DFT results

Task: estimate the r²SCAN+rVV10 result for BaPbCaWO$_6$ (#82) (remark: doubtful: the cell and its end members may not have kept one structure).
Answer: mixing enthalpy with respect to I4/m Ba$_2$CaWO$_6$ and I4/m Pb$_2$CaWO$_6$ 2.442 meV atom⁻¹